Computed values

formula & space group & system & theory & result \\
\hline
rhombohedral Ta$_{2}$AgCuO$_{6}$ & R32 & - & MACE-MPA-0 (machine-learned potential) & lowest zone-center optical phonon frequency (negative if imaginary) 51.57 cm-1 \\
InAl3N4 & P3m1 & - & GW (G₀W₀@PBEsol) & calculated direct gap E$_{g}$,dir 2.462 eV \\
calcium-ferrite-type Co$_{2}$CaO$_{4}$ & - & +0.5% [100] uniaxial strain & GGA-PBEsol & electron band mass 1.49 m0 \\
SnAsSe$_{3}$ & - & ultrathin sheet, ΔL/L$_{0}$ = +4.8% along the in-plane direction orthogonal to a shortest lattice vector, other dimensions clamped & HSE03 & E$_{vac}$ − E$_{CBM}$ 4.70 eV \\